DFT results

r²SCAN gives Mg<sub>2</sub>PdAu<sub>8</sub> (space group C2/m) an interband ε<sub>2</sub> at 3 eV of 8.7 and an interband ε<sub>2</sub> at 5 eV of 4.7.
r²SCAN predicts that Mg<sub>2</sub>Pt<sub>3</sub>Sb (space group R-3m) has an interband ε<sub>2</sub> at 3 eV of 9.5 and an interband ε<sub>2</sub> at 5 eV of 6.1.